DFT results

[DFT-HSE06] monoclinic hafnium oxide in P21/c, substitutional vanadium on the Hf site, charge -2, spin 3/2, about C1 symmetry, nucleus: O with 3 Hf at 2.09 to 2.21 Å and 1 V at 2.28 Å, 2.28 Å from the atom with the most spin: ¹⁷O principal hyperfine coupling constant (smallest in magnitude) = -0.61 MHz, ¹⁷O A-tensor eigenvalue of intermediate magnitude = -2.19 MHz, largest-magnitude principal value of the ¹⁷O hyperfine tensor = -2.51 MHz, A_iso^core(¹⁷O) = 0.26 MHz